Simulation summary

Q: What does r2SCAN+D3(BJ) give for ScAs3Te6 in R3m?
A: The volume is 28.4 Å³/atom.

Task: estimate the DFT-PBEsol result for stannite Ag2CdGeSe4 in I-42m.
Answer: volume 25.7 Å³/atom

Q: What does r2SCAN+SOC give for Sc2RuCu2 in I4/mmm?
A: The volume is 15.5 Å³/atom.

Task: estimate the DFT-PBEsol result for VMoIrRh in Pmmm.
Answer: volume 13.9 Å³/atom

Task: estimate the PET-OMat-S (machine-learned potential) result for CdAu2Sn in Fm-3m.
Answer: volume 21.3 Å³/atom

Q: What does SevenNet-l3i5+D3(BJ) (machine-learned potential) give for hafnium disulfide in R-3m (-0.5% uniaxial strain along [0001])?
A: The volume is 22.0 Å³/atom.

Task: estimate the PET-OMAD-S (machine-learned potential) result for MgYGaO4 in Imma.
Answer: volume 12.0 Å³/atom

Q: What does SOGGA give for SnSiC in P-3m1 (+1.5% uniaxial strain along [1-100])?
A: The volume is 17.6 Å³/atom.